First-principles data

According to DFT-HSE06, W on Ga's site in beta-Ga2O3 (space group C2/m) (charge 0, spin 3/2, on the Ga site with 6 O at a mean 2.00 Å, about Cs symmetry, nucleus: W with 6 O at 2.07 to 2.14 Å, part of the defect and with the most spin) (remark: transition-metal guests' couplings missed their lab check; the orbital term is left out, and may be large; the isotropic part lacks core polarization; in a test radical the isotropic part was over 25% off the all-electron value) has an axial hyperfine parameter b for ¹⁸³W (with A∥ = a + 2b) of 0.83 MHz.
According to DFT-HSE06, W incorporated on the In sublattice next to a vacancy on the Ga sublattice (W_In–V_Ga) in InGaZnO4 (IGZO) (space group P2/m, no. 10) (Ga and Zn ordered in rows, charge -1, spin 1/2, on the In site with 6 O at a mean 2.19 Å, about C1 symmetry, nucleus: W with 6 O at 1.80 to 2.10 Å, part of the defect and with the most spin) (remark: transition-metal guests' couplings missed their lab check; sensitive to the k-mesh; the orbital term is left out, and may be large; the isotropic part lacks core polarization; in a test radical the isotropic part was over 25% off the all-electron value) has an axial hyperfine parameter b for ¹⁸³W (with A∥ = a + 2b) of -34.3 MHz.
According to DFT-HSE06, La on Hf's site next to W on Hf's site in monoclinic HfO2 (space group P21/c) (charge +2, spin 1/2, about C1 symmetry, nucleus: W with 7 O at 1.83 to 2.23 Å, part of the defect, 4.6 Å from the atom with the most spin) (remark: transition-metal guests' couplings missed their lab check; the isotropic part lacks core polarization; in a test radical the isotropic part was over 25% off the all-electron value) has an axial hyperfine parameter b for ¹⁸³W (with A∥ = a + 2b) of 0.04 MHz.